Calculated properties

At the HISS level, O(C) in diamond (C) (M_tot = 0 μ_B at q = +2, M_tot = 1 μ_B at q = +1) shows a mass-weighted displacement ΔQ between the charge states (+2/+1) of 1.51 amu^½ Å and a largest displacement of an atom between the charge states (+2/+1) of 0.28 Å.

According to DD-r²SCAN, a nearest-neighbor Al(Si)–As(Si) pair in alpha-quartz SiO2 [P3221] (M_tot = 1 μ_B at q = +1, M_tot = 0 μ_B at q = 0) has a mass-weighted displacement ΔQ between the charge states (+1/0) of 2.16 amu^½ Å and a largest displacement of an atom between the charge states (+1/0) of 0.17 Å.